Task: estimate the PBEsol result for CrIrTe (Cmcm, No. 63) (+3.6% shear strain between [010] and [001]).
Answer: density of states within about 0.2 eV of the Fermi level 0.404 states/eV per atom

Q: What does PET-OMAD-S (machine-learned potential) give for SiGe5 (P6_3mc, No. 186) (remark: without LO-TO splitting)?
A: The top optical phonon is 382 cm-1.

Q: What does HSE06 give for Ba2PbF6 (Immm) (+1.6% biaxial strain in the (010) plane, other dimensions held)?
A: The calculated smallest direct gap is 6.729 eV, the energy relative to the unstrained cell is 4.155 meV/atom and the mean in-plane stress, positive in tension is 2.103 GPa.

Task: estimate the PBEsol result for MgY2Cu (P4mm, No. 99) (remark: doubtful).
Answer: resistivity from phonons at 300 K (in the basal plane) 88.96 μΩ cm, resistivity from phonons at 300 K (along c) 117.3 μΩ cm, electron-phonon coupling constant λ 1.584 and electrons' mean free path at 300 K 1.323 nm